Calculated properties

Hf₂VAl₃ in #194 was studied in r²SCAN, where its intensity reflection coefficient at 450 nm equals 52 %, its intensity reflection coefficient at 550 nm equals 54 %, its intensity reflection coefficient at 633 nm equals 55 % and its intensity reflection coefficient at 650 nm equals 56 %. Within r²SCAN, Au₅Ge in #5 is found to have an intensity reflection coefficient at 450 nm of 56 %, an intensity reflection coefficient at 550 nm of 68 %, an intensity reflection coefficient at 633 nm of 70 % and an intensity reflection coefficient at 650 nm of 70 %. Within r²SCAN, Ta5Ga2Si in I4/mcm is found to have an intensity reflection coefficient at 450 nm of 45 %, an intensity reflection coefficient at 550 nm of 48 %, an intensity reflection coefficient at 633 nm of 51 % and an intensity reflection coefficient at 650 nm of 52 %. Zr₄Se₅S in #12 was studied in r²SCAN, where its intensity reflection coefficient at 450 nm equals 39 %, its intensity reflection coefficient at 550 nm equals 45 %, its intensity reflection coefficient at 633 nm equals 52 % and its intensity reflection coefficient at 650 nm equals 52 %.